With DD-PBE0 on HSE06 geometries, we obtain for Ir(Al) in wurtzite AlN (No. 186) (q = +1, S = 1/2, approximately C1 symmetry) a net spin on all the Al atoms of 0.07 electrons, a net spin on all the Ir atoms of 0.57 electrons and a net spin on all the N atoms of 0.36 electrons.

With DD-PBE0 on HSE06 geometries, we obtain for a V(O)-V(O) pair in theta-Al₂O₃ (No. 12) (q = +1, S = 1/2, 3-fold and 3-fold coordinated O sites with mean Al–O distances of 1.83 and 1.79 Å, approximate C1 symmetry) (remark: this charge is never the stable one) a net spin on all the Al atoms of 0.72 electrons and a net spin on all the O atoms of 0.28 electrons.